rhombohedral SnZn₂GeO₆ in R3, #146, (0001) plane strained biaxially by -1.5% / rigid-ion Morse (force field) / energy relative to the unstrained structure: 5.873 meV atom⁻¹ / half-trace of the in-plane stress tensor (compression negative): -6.258 GPa